{"formula": "AlH2(Me-amd) on Cu(111)", "case": "Me-amd: N,N'-dimethylacetamidinate", "xc": "rev-vdW-DF2", "remark": "some starts fell apart, so it may be short-lived", "maximum Al-H bond length within the adsorbate [Å]": 1.75}